Computed values

When the fragmentation of surface-bound Ir(cyclo[C(CH$_{2}$CH$_{2}$)CHCHCHCH])(chd) into Ir(chd) and cyclo[C(CH$_{2}$CH$_{2}$)CHCHCHCH] adsorbates on iridium (100) (chd: 1,3-cyclohexadiene) is calculated with r²SCAN+rVV10//rev-vdW-DF2 (remark: this method puts whole depositions too far uphill; an adsorbate's ring lies on the surface, and has nearly left its metal), the reaction energy (each species adsorbed separately) is -0.44 eV.